First-principles data

| Crystal | Symmetry | Functional | Mean distance from Cu to its 5 nearest neighbours [Å] |
|---|---|---|---|
| Sr₂CuPdAl₆ | Amm2, orthorhombic | r²SCAN | 2.511 |